DFT results

orthorhombic SnAg2BaSe4(001) slab (#23), 12.9 Å thick film by HSE06@PBE → calculated band gap 1.41 eV [experimental value: bulk SnAg2BaSe4 (orthorhombic, I222): band gap 1.42 eV]
orthorhombic ordered W0.5Mo0.5O3 (#31) by PBE → calculated band gap 1.09 eV
orthorhombic TiSi(100) slab (#65), 3.7 Å thick film by vdW-DF-cx → calculated band gap 0.00 eV [experimental value: bulk TiSi (Pnma): band gap 0 eV (metallic, no gap)]
Ga4Te2SeS, 2D slab by PBEsol+D3 → calculated band gap 1.50 eV
monoclinic NbVO5 (#10) by HSE06 → calculated band gap 2.20 eV
GeSiO4 (P-421m), (001) surface, 16.7 Å film by PBE → calculated band gap 1.01 eV
rhombohedral As, 2D slab, 3 monolayers by HSE06 (remark: doubtful: the step to a band edge, which was taken from another method's bands, may not hold here) → calculated band gap 0.00 eV [experimental value: bulk As (amorphous): band gap 1.18 eV (300 K)]
monoclinic HgP4(010) slab (#14), 13.0 Å thick film by r2SCAN → calculated band gap 0.66 eV
trigonal SiSSe (#156), 2D slab, 2 monolayers by HSE03 → calculated band gap 0.99 eV
SnInAg2, thin (010)-oriented layer, ~10 Å thick, indexed on the ordered crystal's axes by PBEsol → calculated band gap 0.00 eV
orthorhombic Na4SeSO8 (#22) by LDA → calculated band gap 3.84 eV
triclinic TiHfZr2O8 (#1) by HSE03 → calculated band gap 4.51 eV